| Crystal | Space group | Functional | Refractive index along the a axis at 589 nm | Real part of the refractive index for E ∥ b at 589 nm | RI at 589 nm (along c) |
|---|---|---|---|---|---|
| NdBi3O4Br4 | Amm2 | r²SCAN+rVV10 shifted to the HSE06 gap | 2.49 | 2.49 | 2.31 |